First-principles data

PBEsol ΔSCF on r2SCAN+rVV10 geometries run on adsorbate-free Ti (0001) facet, surface Ti atom (bonded to 2 H and 11 Ti; 0.3 Å below the adsorbate-free surface's top heavy atom) beside reacted SiMe3(NHSiMe3) (split into C6H12NSi2 (on Ti) and 7 × H (on Ti)), adsorbate coverage of 0.84 per nm² (remark: its lab check passed, but had no case like this; other products may be lower) finished: Ti 2p3/2 core-level binding energy relative to E_F (calibrated against one experimental peak) = 453.35 eV, Ti 2p3/2 core-level shift with respect to the substrate line = -0.39 eV